Formula  Space group  Functional  Plasma frequency ωp [eV]  Root mean square (RMS) electron velocity on the Fermi surface [×10⁵ m/s]  Bulk resistivity × electron mean free path [×10⁻¹⁶ Ω m²]  min. plasma freq. [eV]  Plasma frequency along the direction where it is highest [eV]  ρλ along the most favorable axis [×10⁻¹⁶ Ω m²]
tetragonal InPd₂Ca₅  I4/mcm  r²SCAN  2.04  4.17  52.2  1.99  2.07  50.5
triclinic Mn₈WSc₃  P1  r²SCAN  1.07  0.96  44.7  0.91  1.19  38.3
tetragonal Al₂Nb₃  P4/mbm  r²SCAN  3.57  4.81  19.1  2.78  4.77  10.7
orthorhombic PdNiLa₂Ge₄  Amm2  r²SCAN  4.13  5.58  17.0  2.83  4.65  13.3
monoclinic Ac₂Ca₃Sb₃O₁₄  C2/m  r²SCAN  1.04  1.59  77.5  0.32  1.68  32.2
tetragonal La₅P₄F  I4  r2SCAN+rVV10  3.34  5.82  25.9  3.12  3.75  21.0
tetragonal Ga₅PdCo₄  P4/mmm  r²SCAN  4.46  5.31  13.9  2.38  5.19  10.1
orthorhombic ordered Mg₁.₅Zn₄.₅Au  Immm  r²SCAN  6.18  9.62  13.3  5.83  6.79  11.3